Simulation summary

Q: What does r²SCAN give for an O atom (neighbours In at 2.06 Å (which has 5 O), In at 2.13 Å (4 O), In at 2.25 Å (6 O), In at 2.38 Å (5 O); 2.56 Å from the defect) at interstitial H (charge -1; as H on metal; nearest metals In at 1.9 Å, In at 2.0 Å, Ga at 3.2 Å, Ga at 3.3 Å and In at 3.3 Å) in non-crystalline In–Ga–Zn oxide with [In]:[Ga]:[Zn] = 2:1:1 (remark: not checked against measurements; a learned potential made the glass; usually not the lowest form at this charge; without the cell's charged background, about 0.2 eV higher per unit of positive charge; with the core hole its sign may differ)?
A: The initial-state ΔBE(O 1s) vs. the O mean in the defect-free film is 0.04 eV and the O 1s binding energy shift in the initial-state approximation, relative to the same atom without the defect is -0.37 eV.

Q: What does rev-vdW-DF2//r²SCAN+rVV10 give for AlN(10-10), with one OH on each top Al and one H on each top N, after replacing 6.5 OH per nm² by F (0.93 nm² supercell) (remark: the starting surface has a lower form)?
A: The modification-induced vacuum level shift, measured against the potential deep inside the slab is 1.55 eV.

Task: estimate the RPBE//rev-vdW-DF2 result for the dissociation of SiClN(C(CH3)(NCH3))(CH3)* into Me-amd* and SiCl* on the Ni-terminated δ-Ni2Si(100) surface (axes b < a < c) (Me-amd: N,N'-dimethylacetamidinate) (remark: not checked against measurements).
Answer: reaction energy at infinite separation of the adsorbed species 0.08 eV

Q: What does rev-vdW-DF2 give for c-CCH2CH2CH(O)CHCH2CH2CH/Rh(211)?
A: The shortest O–Rh bond length between adsorbate and surface is 1.94 Å, the shortest C–Rh bond length between adsorbate and surface is 2.05 Å, the intramolecular O–C bond length of the adsorbed species is 1.42 Å and the largest C-C bond length inside the adsorbate is 1.54 Å.